{"compound": "In5Cl9", "space_group": "R-3c", "system": "+2.4% biaxial strain in the (0001) plane, other dimensions held", "method": "PET-OMAD-S (machine-learned potential)", "total energy per atom referenced to zero strain [meV/atom]": 3.089, "half-trace of the in-plane stress tensor (compression negative) [GPa]": 0.715}